DFT results

We ran r2SCAN on tetragonal Sr₂Zn₅Si₃ (space group No. 99) and found that its CIELAB lightness L* is 75, its a* value is 2, its CIELAB b* (+ yellow, − blue) is -5 and its CIE 1976 a,b chroma is 5.

We ran r2SCAN on MgZr2Rh2 (space group Immm) and found that its CIELAB lightness L* is 74, its a* value is 4, its CIELAB b* (+ yellow, − blue) is -1 and its CIE 1976 a,b chroma is 4.

We ran r2SCAN on Y4Pd3Al (space group Pmm2) and found that its CIELAB lightness L* is 79, its a* value is -3, its CIELAB b* (+ yellow, − blue) is 12 and its CIE 1976 a,b chroma is 12.

When cubic MnPtCuZn (space group No. 216) is calculated with r2SCAN, the CIELAB lightness L* is 78, the a* value is 6, the CIELAB b* (+ yellow, − blue) is -2 and the CIE 1976 a,b chroma is 6.

When cubic BaSrZnGa (space group No. 216) is calculated with r2SCAN, the CIELAB lightness L* is 84, the a* value is -4, the CIELAB b* (+ yellow, − blue) is -2 and the CIE 1976 a,b chroma is 4.

When rhombohedral BaSr₂LaIn₄ (space group No. 166) is calculated with r2SCAN, the CIELAB lightness L* is 84, the a* value is -2, the CIELAB b* (+ yellow, − blue) is 3 and the CIE 1976 a,b chroma is 4.

When NiAs (space group P-6m2) is calculated with r2SCAN, the CIELAB lightness L* is 80, the a* value is -1, the CIELAB b* (+ yellow, − blue) is 15 and the CIE 1976 a,b chroma is 15.

When ZrSb2 (space group Pnnm) is calculated with r2SCAN, the CIELAB lightness L* is 77, the a* value is 1, the CIELAB b* (+ yellow, − blue) is -1 and the CIE 1976 a,b chroma is 1.

We ran r2SCAN on hexagonal Mn₃ZnC₂ (space group No. 194) and found that its CIELAB lightness L* is 77, its a* value is 1, its CIELAB b* (+ yellow, − blue) is 8 and its CIE 1976 a,b chroma is 8.

We ran r2SCAN on CaIrGa4 (space group Pmma) and found that its CIELAB lightness L* is 80, its a* value is 0.00, its CIELAB b* (+ yellow, − blue) is -3 and its CIE 1976 a,b chroma is 3.

We ran r2SCAN on monoclinic Ba₃Cu₂Au₄ (space group No. 12) and found that its CIELAB lightness L* is 73, its a* value is 4, its CIELAB b* (+ yellow, − blue) is 5 and its CIE 1976 a,b chroma is 7.

When hexagonal CaPtZn (space group No. 189) is calculated with r2SCAN, the CIELAB lightness L* is 84, the a* value is -6, the CIELAB b* (+ yellow, − blue) is 16 and the CIE 1976 a,b chroma is 17.

We ran r2SCAN on hexagonal Mn₄AuGaC₂ (space group No. 187) and found that its CIELAB lightness L* is 78, its a* value is -1, its CIELAB b* (+ yellow, − blue) is 5 and its CIE 1976 a,b chroma is 5.

When CrCuGa2 (space group P4/mmm) is calculated with r2SCAN, the CIELAB lightness L* is 81, the a* value is -2, the CIELAB b* (+ yellow, − blue) is 0.00 and the CIE 1976 a,b chroma is 2.

We ran r2SCAN on tetragonal Ta₄SiB (space group No. 124) and found that its CIELAB lightness L* is 77, its a* value is 1, its CIELAB b* (+ yellow, − blue) is 2 and its CIE 1976 a,b chroma is 2.

When orthorhombic RuIBr₂ (space group No. 38) is calculated with r2SCAN+rVV10, the CIELAB lightness L* is 61, the a* value is 3, the CIELAB b* (+ yellow, − blue) is -1 and the CIE 1976 a,b chroma is 3.